crystal  functional  remark  result
K₃OI(100) [Pm3̄m]/Ca₄As₂O(001) [I4/mmm] junction  r²SCAN+rVV10  -  work of separation per unit area 1.02 J m⁻²; shortest interatomic distance across the interface 2.20 Å; dipole-induced potential shift at the interface -2.85 eV
Ag(110) [Fm3̄m]/CsBr(110) [Pm3̄m] junction  r²SCAN+rVV10  this method failed a lab check: work of separation  work of separation per unit area 0.435 J m⁻²
InSb(111)A [F4̄3m]/TeO₂(100) [P4₁2₁2] junction, fit 2  r²SCAN+rVV10  -  work of separation per unit area 0.565 J m⁻²; shortest interatomic distance across the interface 2.21 Å; dipole-induced potential shift at the interface 0.157 eV
NaF(100) [Fm3̄m]/Ca₃PN(100) [Pm3̄m] junction, fit 4  r²SCAN+rVV10  -  work of separation per unit area 0.380 J m⁻²; shortest interatomic distance across the interface 2.42 Å; dipole-induced potential shift at the interface -1.03 eV
Sr-ended orthorhombic perovskite-structured SrZrO₃(101) with a NiAl(110) overlayer  r²SCAN+rVV10  this method failed a lab check: a work of adhesion's change between two substrates  interface separation energy 1.51 J m⁻²; work of adhesion (capped at twice the metal surface energy) 1.51 J m⁻²; contact angle 104 deg
δ-MoN-structured MoN(101̄0) with an Os(0001) overlayer  r²SCAN+rVV10  -  interface separation energy 3.62 J m⁻²; work of adhesion (capped at twice the metal surface energy) 3.62 J m⁻²; contact angle 90.3 deg; film–substrate separation 1.88 Å
Fm-3m Au(100) on Fddd Sc2S3(001)  r²SCAN+rVV10  this method failed a lab check: work of separation  work of separation per unit area 0.985 J m⁻²
Sc₃InN(100) [Pm3̄m]/KCl(100) [Fm3̄m] junction, fit 2  r²SCAN+rVV10  this method failed a lab check: work of separation  work of separation per unit area 0.299 J m⁻²